First-principles data

r2SCAN predicts that a Mg_i center in Cr5N6 [P63/mcm] (remark: may include the filling of a band) has a binding energy of a single interstitial Mg atom of 1.69 eV and a voltage for inserting one magnesium atom of 0.85 V.
r²SCAN, against HSE06's band edges gives a Co_i center in Al2SiTe [I-42d] a donor level below the CBM of 0.54 eV, an acceptor transition level relative to the valence band maximum of 1.57 eV and a deepest defect level measured from the nearest band edge of 0.54 eV.
r²SCAN+rVV10 gives a (11-20)-oriented Zr2Be17 surface [R-3m] an E_surf of 2.83 J/m².
r2SCAN gives MgHfN2 [I41/amd] a ΔHf of -1.68 eV atom⁻¹.
r2SCAN predicts that Mn3Al10 [P63/mmc] has a ΔHf of -0.21 eV atom⁻¹.
r2SCAN predicts that Ta24W7Fe [Fmmm] has a mass per unit volume of 17.07 g/cm³, a formation energy ΔEcp relative to the most competing phases of 16 meV atom⁻¹, an E_coh of 7.90 eV atom⁻¹ and a total DOS at the Fermi energy of 0.86 per eV per atom.
r2SCAN predicts that a (010)-oriented Sr3Au8Sn3 surface [Pnnm] has an E_vac − EF of 3.27 eV.
r²SCAN+rVV10 predicts that BaThTe4 [C2/m] has a shear modulus μ of 23 GPa and a Young's modulus of elasticity of 57 GPa.
In experiments on CdTe (P63mc), the density is 5.9 g/cm³ (wurtzite, 300 K). In experiments on CdTe (F-43m), the cohesive energy is 99 kcal/mol. r²SCAN+rVV10 predicts that wurtzite cadmium telluride has a mass per unit volume of 5.75 g/cm³, a formation energy ΔEcp relative to the most competing phases of -285 meV atom⁻¹ and an E_coh of 2.43 eV atom⁻¹.
r2SCAN predicts that a (102)-oriented LuAgSb2 surface [P4/nmm] has an E_vac − EF of 4.27 eV.
r2SCAN predicts that a (410)-oriented Pt2Ge3 surface [Pnma] has an E_ads(O) from r2SCAN of 0.17 eV, a r²SCAN adsorption energy of CO of -1.20 eV and an E_ads(O) − E_ads(CO) (r²SCAN) of 1.363 eV.
r2SCAN gives a (110)-oriented LiBiSiO4 surface [Pna21] an E_surf of 0.66 J/m².
r²SCAN+U predicts that a (001)-oriented Y2MnFeO6 surface [P21/c] (on: cation) (remark: with the H2O split) has an adsorption energy for H2O bound to a cationic metal or metalloid centre of -2.05 eV and a ΔΔE_ads(H2O − NH3) at a metal/metalloid ion site of -0.88 eV.
r²SCAN+U predicts that Co2(PO4)F [Cc] has a mass per unit volume of 4.33 g/cm³.
r2SCAN gives LaMnNi4 [P-6m2] a volume per atom of 14.7 Å3/atom.
r²SCAN+rVV10 gives a (01-15)-oriented Ba3Lu4O9 surface [R32] an E_surf of 1.31 J/m².